{"formula": "In2O3 (Ia-3) doped with cerium to 9.5×10²⁰ cm⁻³ (3.12% of the indium sites)", "case": "periodic array of neutral dopants, site beside 6 O, at the undoped r2SCAN lattice, site symmetry 2, no spin-orbit coupling", "xc": "TASK on r2SCAN geometries", "remark": "not checked against measurements; another form is close in energy, and other methods may prefer it; dopant states pin the Fermi level, so the carrier count is an estimate", "share of the conduction band edge on Ce [%]": 0.4, "spin splitting of the conduction band edge (minority minus majority) [eV]": 0.003}